DFT results

* ScHf5 (Cm): r2SCAN mean Sc Bader volume 13.2 Å³, mean Hf Bader volume 24.4 Å³
* TlCrMo2O8 (Pnma): r²SCAN+U mean Tl Bader volume 29.7 Å³, mean Cr Bader volume 7.6 Å³, mean Mo Bader volume 10.8 Å³, mean O Bader volume 15.6 Å³
* Y2Fe3Ru (P6_3/mmc): r2SCAN mean Y Bader volume 15.1 Å³, mean Fe Bader volume 16.6 Å³, mean Ru Bader volume 22.7 Å³
* MnIn2Br6Cl2 (C2/m): r²SCAN+U+rVV10 mean Mn Bader volume 12.1 Å³, mean In Bader volume 18.5 Å³, mean Br Bader volume 38.5 Å³, mean Cl Bader volume 32.2 Å³
* V6PdSi (Pm-3): r2SCAN mean V Bader volume 11.4 Å³, mean Pd Bader volume 19.6 Å³, mean Si Bader volume 18.0 Å³
* Ti3Cu2Au2 (I4/mmm): r2SCAN mean Ti Bader volume 11.8 Å³, mean Cu Bader volume 14.0 Å³, mean Au Bader volume 21.5 Å³
* SrPd3Ga5 (Cmcm): r2SCAN mean Sr Bader volume 20.3 Å³, mean Pd Bader volume 22.6 Å³, mean Ga Bader volume 16.4 Å³
* HfZrZn2Ga2 (P-3m1): r2SCAN mean Hf Bader volume 15.5 Å³, mean Zr Bader volume 15.5 Å³, mean Zn Bader volume 16.1 Å³, mean Ga Bader volume 18.8 Å³
* NiIr4 (R-3m): r2SCAN mean Ni Bader volume 10.3 Å³, mean Ir Bader volume 14.4 Å³
* Mg8ZnGa2 (Immm): r2SCAN mean Mg Bader volume 8.7 Å³, mean Zn Bader volume 52.5 Å³, mean Ga Bader volume 49.5 Å³
* BaMgPtGa2 (Imm2): r2SCAN mean Ba Bader volume 26.0 Å³, mean Mg Bader volume 7.5 Å³, mean Pt Bader volume 32.5 Å³, mean Ga Bader volume 23.9 Å³
* Ni2Pt2Cu (Immm): r2SCAN mean Ni Bader volume 10.8 Å³, mean Pt Bader volume 16.0 Å³, mean Cu Bader volume 11.1 Å³
* Sc5IrZn4 (P4/mmm): r2SCAN mean Sc Bader volume 11.6 Å³, mean Ir Bader volume 26.7 Å³, mean Zn Bader volume 23.9 Å³
* Hf3AuGa3 (C2/m): r2SCAN mean Hf Bader volume 15.9 Å³, mean Au Bader volume 23.1 Å³, mean Ga Bader volume 19.1 Å³
* Ag2CuHgF6 (P2_1/c): r²SCAN+U mean Ag Bader volume 18.6 Å³, mean Cu Bader volume 8.8 Å³, mean Hg Bader volume 17.9 Å³, mean F Bader volume 12.7 Å³
* Rb5NbS4F2 (Amm2): r²SCAN+rVV10 mean Rb Bader volume 28.4 Å³, mean Nb Bader volume 14.7 Å³, mean S Bader volume 40.3 Å³, mean F Bader volume 19.3 Å³
* Y6SnAs2Se3 (C2/m): r²SCAN+rVV10 mean Y Bader volume 16.1 Å³, mean Sn Bader volume 38.6 Å³, mean As Bader volume 33.5 Å³, mean Se Bader volume 32.9 Å³
* BaSnB12 (Fm-3m): r2SCAN mean Ba Bader volume 21.5 Å³, mean Sn Bader volume 20.3 Å³, mean B Bader volume 9.1 Å³
* Co2RhIr9 (P4/mmm): r2SCAN mean Co Bader volume 9.3 Å³, mean Rh Bader volume 12.5 Å³, mean Ir Bader volume 14.8 Å³
* Zr4Fe2Al5 (P2/m): r2SCAN mean Zr Bader volume 15.9 Å³, mean Fe Bader volume 17.7 Å³, mean Al Bader volume 20.1 Å³
* BiCrSbO6 (P4_2nm): r²SCAN+U mean Bi Bader volume 14.8 Å³, mean Cr Bader volume 8.0 Å³, mean Sb Bader volume 9.3 Å³, mean O Bader volume 13.0 Å³
* La4ON3 (Pm-3m): r2SCAN mean La Bader volume 20.2 Å³, mean O Bader volume 14.4 Å³, mean N Bader volume 16.8 Å³
* MgMn2O4 (Imma): r²SCAN+U mean Mg Bader volume 4.5 Å³, mean Mn Bader volume 9.2 Å³, mean O Bader volume 12.9 Å³
* Zr5Ge2Si2 (Cmce): r2SCAN mean Zr Bader volume 15.4 Å³, mean Ge Bader volume 26.1 Å³, mean Si Bader volume 22.1 Å³
* Sr4ZnAl3 (Pmm2): r2SCAN mean Sr Bader volume 24.6 Å³, mean Zn Bader volume 42.0 Å³, mean Al Bader volume 41.8 Å³
* Sr5InGe2 (I4/mcm): r2SCAN mean Sr Bader volume 24.5 Å³, mean In Bader volume 73.9 Å³, mean Ge Bader volume 43.0 Å³
* SrIrPdAl5 (Imm2): r2SCAN mean Sr Bader volume 19.1 Å³, mean Ir Bader volume 40.4 Å³, mean Pd Bader volume 34.6 Å³, mean Al Bader volume 11.5 Å³
* Ca4Al2N (I4_1/amd): r2SCAN mean Ca Bader volume 15.3 Å³, mean Al Bader volume 43.0 Å³, mean N Bader volume 20.0 Å³
* Rb6MnCl8 (Fm-3m): r²SCAN+U+rVV10 mean Rb Bader volume 28.1 Å³, mean Mn Bader volume 11.9 Å³, mean Cl Bader volume 35.8 Å³
* CaPtAl6 (P4/mmm): r2SCAN mean Ca Bader volume 14.9 Å³, mean Pt Bader volume 38.6 Å³, mean Al Bader volume 16.4 Å³
* Na2MgZr2Te6 (C2/m): r²SCAN+rVV10 mean Na Bader volume 9.9 Å³, mean Mg Bader volume 6.7 Å³, mean Zr Bader volume 15.1 Å³, mean Te Bader volume 46.3 Å³
* Ag14AuSn (Amm2): r2SCAN mean Ag Bader volume 17.4 Å³, mean Au Bader volume 20.5 Å³, mean Sn Bader volume 19.1 Å³